Formula & System & Functional & Remark & Core-level Ru 3d5/2 binding energy (from the Fermi level, calibrated to one measured line) [eV] & Core-level Ru 3d5/2 binding-energy shift (relative to the substrate's own line) [eV] \\
\hline
Ru(0001)-p(2×2)-O (θ = 1/4, hcp sites) & surface Ru atom (bonded to O and 9 Ru, and to Se of the adsorbate; 1.1 Å below the adsorbate-free surface's top heavy atom; one of 2 alike) beside reacted H2Se (split into HSe (on Ru) and H (on Ru)), surface coverage 0.99 nm⁻² & RPBE ΔSCF on r2SCAN+rVV10 geometries & its lab check passed, but had no case like this; other products may be lower & 280.01 & 0.02 \\